Calculations on As_O in m-HfO₂ (on the O site with 4 Hf neighbours at a mean 2.20 Å, net spin 0 μB at charge +3 and 1 μB at charge +2, in a metastable form at charge +2) with HISS (remark: it has rearranged away from the named sites; one charge is never the lowest (negative U); such values missed their lab check) yield a Franck–Condon relaxation energy in charge state +3 after a vertical transition from charge state +2 of 2.15 eV, a dimensionless Huang–Rhys coupling constant S for the defect relaxing in charge state +3 from its charge +2 geometry of 51, an effective vibrational energy ħΩ of the charge +3 state along the +3/+2 configuration coordinate of 39 meV, a Franck–Condon relaxation energy in charge state +2 after a vertical transition from charge state +3 of 1.64 eV, a dimensionless Huang–Rhys coupling constant S for the defect relaxing in charge state +2 from its charge +3 geometry of 58 and an effective vibrational energy ħΩ of the charge +2 state along the +3/+2 configuration coordinate of 25 meV.

With r²SCAN, we obtain for Tiᵢ in diamond cubic Si (Fd-3m) (net spin 3 μB at charge +1 and 2 μB at charge 0) (remark: this level is far from its measurements; such values missed their lab check) a Franck–Condon relaxation energy in charge state +1 after a vertical transition from charge state 0 of 0.04 eV, a dimensionless Huang–Rhys coupling constant S for the defect relaxing in charge state +1 from its charge 0 geometry of 1.2, an effective vibrational energy ħΩ of the charge +1 state along the +1/0 configuration coordinate of 29 meV, a Franck–Condon relaxation energy in charge state 0 after a vertical transition from charge state +1 of 0.03 eV, a dimensionless Huang–Rhys coupling constant S for the defect relaxing in charge state 0 from its charge +1 geometry of 1.1 and an effective vibrational energy ħΩ of the charge 0 state along the +1/0 configuration coordinate of 27 meV.

With r²SCAN, we obtain for Irᵢ in beta-N₄Si₃ (net spin 1 μB at charge -2 and 0 μB at charge -3, in a metastable form at charge -2) (remark: one charge is never the lowest (negative U); such values missed their lab check) a Franck–Condon relaxation energy in charge state -2 after a vertical transition from charge state -3 of 0.95 eV, a dimensionless Huang–Rhys coupling constant S for the defect relaxing in charge state -2 from its charge -3 geometry of 28, an effective vibrational energy ħΩ of the charge -2 state along the -2/-3 configuration coordinate of 28 meV, a Franck–Condon relaxation energy in charge state -3 after a vertical transition from charge state -2 of 1.24 eV, a dimensionless Huang–Rhys coupling constant S for the defect relaxing in charge state -3 from its charge -2 geometry of 34 and an effective vibrational energy ħΩ of the charge -3 state along the -2/-3 configuration coordinate of 32 meV.

Calculations on Nb on Si's site in alpha-quartz SiO2 (P3221) (net spin 0 μB at charge +1 and 1 μB at charge 0) with DD-r2SCAN (remark: such values missed their lab check) yield a Franck–Condon relaxation energy in charge state +1 after a vertical transition from charge state 0 of 1.60 eV, a dimensionless Huang–Rhys coupling constant S for the defect relaxing in charge state +1 from its charge 0 geometry of 42, an effective vibrational energy ħΩ of the charge +1 state along the +1/0 configuration coordinate of 33 meV, a Franck–Condon relaxation energy in charge state 0 after a vertical transition from charge state +1 of 1.46 eV, a dimensionless Huang–Rhys coupling constant S for the defect relaxing in charge state 0 from its charge +1 geometry of 36 and an effective vibrational energy ħΩ of the charge 0 state along the +1/0 configuration coordinate of 34 meV.